DFT results

## Si₂CN₄ (Aea2), uniaxial strain ε = -0.5% along [010]
r2SCAN meta-GGA results
calculated direct gap Eg,dir: 4.978 eV

## MgZnHg₄Se₆ (Cm)
HSE06 hybrid DFT results
calculated direct gap Eg,dir: 0.742 eV